Simulation summary

| formula | symmetry | case | theory | remark | log₁₀ c$_{eq}$ (dissolved F atoms per host atom, T = 100 °C) | log₁₀ c$_{eq}$ (dissolved F atoms per host atom, T = 400 °C) | log₁₀ c$_{eq}$ (dissolved F atoms per host atom, T = 800 °C) |
|---|---|---|---|---|---|---|---|
| Au | Fm-3m | F trapped at a vacancy, vacancies in equilibrium, under 1 bar of F2, if no compound forms | PBEsol on rescaled r2SCAN geometries | not checked against measurements; it has a very soft mode at the vacancy, so its vibrations are rough; beyond the dilute limit, so only a formal value | 6.3 | 2.5 | 0.8 |
| Ti$_2$AlC | No. 194 | point defect F$_{i}$, in 1 bar HF + 1 bar H$_2$, provided no compound precipitates | r2SCAN+rVV10 on rescaled r2SCAN geometries | not checked against measurements; beyond the dilute limit, so only a formal value | 2.9 | -0.5 | -1.9 |
| TiB$_2$ (titanium diboride) | No. 191 | point defect F$_{i}$, in 1 bar HF + 1 bar H$_2$, provided no compound precipitates | PBEsol on rescaled r2SCAN geometries | not checked against measurements | -94.1 | -54.4 | -35.9 |
| ZrSi$_2$ (zirconium disilicide) | No. 63 | point defect F$_{i}$, in 1 bar HF + 1 bar H$_2$, provided no compound precipitates | r²SCAN | not checked against measurements | -29.8 | -18.7 | -13.4 |